First-principles data

Within r2SCAN+rVV10, olivine-type Mg2SiSe4 is found to have a crystallographic density D_x of 4.03 g/cc, an energy above the convex hull of competing phases of -26 meV per atom and an energy of cohesion of 3.83 eV per atom. Within r²SCAN, DyPd2Bi in Fm-3m is found to have a crystallographic density D_x of 11.91 g/cc, an energy above the convex hull of competing phases of 112 meV per atom and a N(E_F) of 0.27 per eV per atom. Within r²SCAN, LuAg2 in P6222 is found to have a crystallographic density D_x of 10.54 g/cc, an energy above the convex hull of competing phases of 96 meV per atom, an energy of cohesion of 3.57 eV per atom and a N(E_F) of 0.61 per eV per atom. Hf3ZrCN3 in Pm-3m was studied in r²SCAN, where its crystallographic density D_x equals 11.85 g/cc, its energy above the convex hull of competing phases equals 20 meV per atom, its energy of cohesion equals 7.59 eV per atom and its N(E_F) equals 0.27 per eV per atom. Within r²SCAN, CaCu4Zn in P-6m2 is found to have a crystallographic density D_x of 6.56 g/cc, an energy of cohesion of 3.34 eV per atom and a N(E_F) of 0.40 per eV per atom. LiSi5S in P-3m1 was studied in r2SCAN+rVV10, where its crystallographic density D_x equals 2.21 g/cc, its energy above the convex hull of competing phases equals 42 meV per atom and its energy of cohesion equals 4.50 eV per atom. Within r2SCAN+U, HgCo2O4 in P21/m is found to have a crystallographic density D_x of 7.97 g/cc. CsNaLi3Cl5 in Amm2 was studied in r²SCAN, where its crystallographic density D_x equals 2.44 g/cc, its energy above the convex hull of competing phases equals 36 meV per atom and its energy of cohesion equals 3.38 eV per atom. Within r2SCAN+rVV10, BaBeCl4 in I41/a is found to have a crystallographic density D_x of 3.18 g/cc, an energy above the convex hull of competing phases of 30 meV per atom and an energy of cohesion of 4.25 eV per atom. Within r2SCAN+D4, MoAsTeSe in P-3m1 is found to have a crystallographic density D_x of 6.59 g/cc and an energy above the convex hull of competing phases of 28 meV per atom. LuOBr in P4/nmm was studied in r2SCAN+rVV10, where its crystallographic density D_x equals 7.74 g/cc and its energy of cohesion equals 6.15 eV per atom. Os3GaSiP in P212121 was studied in r²SCAN, where its crystallographic density D_x equals 13.89 g/cc, its energy above the convex hull of competing phases equals 134 meV per atom and its energy of cohesion equals 6.08 eV per atom. Sr2Y4As3 in P-3m1 was studied in r2SCAN+rVV10, where its crystallographic density D_x equals 4.31 g/cc and its energy of cohesion equals 4.54 eV per atom. Within r2SCAN+rVV10, BiSnTe2 in R-3m is found to have a crystallographic density D_x of 7.56 g/cc, an energy above the convex hull of competing phases of 115 meV per atom, an energy of cohesion of 2.90 eV per atom and a N(E_F) of 0.56 per eV per atom. Ti2O3(SO4) in F222 was studied in r2SCAN+rVV10, where its crystallographic density D_x equals 3.08 g/cc, its energy above the convex hull of competing phases equals 57 meV per atom and its energy of cohesion equals 5.83 eV per atom. Within r²SCAN, CrVO4 in Cmmm is found to have a crystallographic density D_x of 4.82 g/cc, an energy above the convex hull of competing phases of 69 meV per atom, an energy of cohesion of 5.68 eV per atom and a N(E_F) of 0.33 per eV per atom. CsAs in P212121 was studied in r2SCAN+rVV10, where its crystallographic density D_x equals 4.59 g/cc, its energy above the convex hull of competing phases equals -10 meV per atom and its energy of cohesion equals 2.54 eV per atom. Within r²SCAN, Ba2HfO4 in I4/mmm is found to have a crystallographic density D_x of 7.34 g/cc, an energy above the convex hull of competing phases of -10 meV per atom and an energy of cohesion of 6.54 eV per atom. Within r2SCAN+rVV10, NaCaIBr2 in C2/m is found to have a crystallographic density D_x of 3.41 g/cc, an energy above the convex hull of competing phases of 22 meV per atom and an energy of cohesion of 3.50 eV per atom. Mg2TeI2 in R-3m was studied in r2SCAN+rVV10, where its crystallographic density D_x equals 4.61 g/cc and its energy of cohesion equals 2.94 eV per atom. BaAl4O7 in P-31c was studied in r2SCAN+rVV10, where its crystallographic density D_x equals 4.30 g/cc, its energy above the convex hull of competing phases equals 7 meV per atom and its energy of cohesion equals 6.46 eV per atom. Nb3SbS6 in P6322 was studied in r²SCAN, where its crystallographic density D_x equals 4.84 g/cc, its energy above the convex hull of competing phases equals 18 meV per atom, its energy of cohesion equals 5.05 eV per atom and its N(E_F) equals 0.02 per eV per atom. Within r²SCAN, Ti3SnC2 in P-3m1 is found to have a crystallographic density D_x of 5.92 g/cc, an energy above the convex hull of competing phases of 31 meV per atom, an energy of cohesion of 6.28 eV per atom and a N(E_F) of 0.40 per eV per atom. Experiment gives Ti3SnC2 (P63/mmc) a density of 5.95 g/cm³ (theoretical density from lattice parameters). Within PBE, CoBe12 in I4/mmm is found to have a crystallographic density D_x of 2.65 g/cc, an energy above the convex hull of competing phases of 49 meV per atom, an energy of cohesion of 3.87 eV per atom and a N(E_F) of 0.16 per eV per atom. Experimentally, it has a density of 2.493 g/cm³ (X-ray density). Ti2SnO5 in P21/c was studied in r²SCAN, where its crystallographic density D_x equals 4.55 g/cc, its energy above the convex hull of competing phases equals 64 meV per atom and its energy of cohesion equals 6.13 eV per atom. Y3Sb5O12 in I-43m was studied in r2SCAN+rVV10, where its crystallographic density D_x equals 5.74 g/cc, its energy above the convex hull of competing phases equals -37 meV per atom and its energy of cohesion equals 5.53 eV per atom. Within r²SCAN, TaBO4 in I41/amd is found to have a crystallographic density D_x of 8.00 g/cc, an energy above the convex hull of competing phases of -68 meV per atom and an energy of cohesion of 7.18 eV per atom. In experiments on it, the density is 7.86 g/cm³ (behierite). Within PBE, TiBeB in Imma is found to have a crystallographic density D_x of 3.80 g/cc, an energy above the convex hull of competing phases of 20 meV per atom, an energy of cohesion of 5.70 eV per atom and a N(E_F) of 0.34 per eV per atom. Within r²SCAN, Mg2Ir3Zn in P63/mmc is found to have a crystallographic density D_x of 11.96 g/cc, an energy above the convex hull of competing phases of 94 meV per atom, an energy of cohesion of 4.65 eV per atom and a N(E_F) of 0.64 per eV per atom. Within r²SCAN, Er7Tl in Fm-3m is found to have a crystallographic density D_x of 9.70 g/cc and a N(E_F) of 0.454 per eV per atom. Within r²SCAN, SnF3 in I4/mmm is found to have a crystallographic density D_x of 4.95 g/cc, an energy above the convex hull of competing phases of 122 meV per atom and an energy of cohesion of 3.96 eV per atom. gamma-TiH in P42/mmc was studied in r²SCAN, where its crystallographic density D_x equals 4.08 g/cc, its energy above the convex hull of competing phases equals -9 meV per atom and its N(E_F) equals 0.44 per eV per atom.